DFT (PBE) run on TaNbCo4 (P-3m1) finished: DOS near EF (about ±0.4 eV) = 1.472 states/eV per atom, spin polarisation in the vicinity of the Fermi level = -9.06 %, largest local magnetic moment (spin contribution) = 0.805 μB
rev-vdW-DF2 run on δ-MoN (No. 186), (0001) in-plane biaxial strain of -2% finished: DOS near EF (about ±0.4 eV) = 0.426 states/eV per atom
DFT (PBEsol) run on cubic MgCuAl4O8 (No. 216), uniaxial strain ε = -2% along [001] finished: DOS near EF (about ±0.4 eV) = 0.235 states/eV per atom, spin polarisation in the vicinity of the Fermi level = -76.73 %, largest local magnetic moment (spin contribution) = 0.609 μB, strain energy per atom = 1.074 meV per atom, axial stress under uniaxial loading (tensile positive) = -1.849 GPa
AM05 run on tetragonal La5Si3 (No. 140), strained +3.6% in shear between [100] and [001] finished: DOS near EF (about ±0.4 eV) = 0.937 states/eV per atom
DFT (PBEsol) run on orthorhombic Te (No. 65) finished: DOS near EF (about ±0.4 eV) = 0.578 states/eV per atom, energy difference ΔE with respect to the P3221 phase = 22.19 meV per atom
revTPSS run on trigonal Ga6N3P2As (No. 156), (0001) in-plane biaxial strain of +2.4% finished: DOS near EF (about ±0.4 eV) = 0.065 states/eV per atom
DFT (PBEsol) run on monoclinic AgInPBr (No. 10), P = 6 GPa finished: DOS near EF (about ±0.4 eV) = 0.268 states/eV per atom
DFT-LDA run on trigonal Pt2HgTe3 (No. 164) finished: DOS near EF (about ±0.4 eV) = 0.237 states/eV per atom
AM05 run on orthorhombic GaIn2As3 (No. 63), P = 6 GPa finished: DOS near EF (about ±0.4 eV) = 0.458 states/eV per atom
DFT (PBE) run on orthorhombic ordered Ti5Ge2.5Si0.5 (No. 38) finished: DOS near EF (about ±0.4 eV) = 0.709 states/eV per atom
DFT (r2SCAN) run on NaMg14Nb (P-6m2), +1.5% biaxial strain in the (11-20) plane finished: DOS near EF (about ±0.4 eV) = 0.508 states/eV per atom
WC run on Mn4Hg3Pd (Im-3m) (remark: doubtful: the average over energy may be far from the value at the Fermi level itself, and can even change the other way) finished: DOS near EF (about ±0.4 eV) = 0.624 states/eV per atom
revPBE run on hexagonal TaSiC2 (No. 186) finished: DOS near EF (about ±0.4 eV) = 0.341 states/eV per atom
SCAN run on Mo3NbSe8 (Pmm2) (remark: doubtful) finished: DOS near EF (about ±0.4 eV) = 0.263 states/eV per atom
DFT (r2SCAN) run on CoPd3Cu2Sn6 (P-3m1), -3% uniaxial strain along [0001] (remark: doubtful: the average over energy may be far from the value at the Fermi level itself, and can even change the other way) finished: DOS near EF (about ±0.4 eV) = 0.475 states/eV per atom
PBE+D3 run on orthorhombic Ca3Ga8 (No. 71), under biaxial strain of +2% in the (001) plane, other dimensions fixed finished: DOS near EF (about ±0.4 eV) = 0.361 states/eV per atom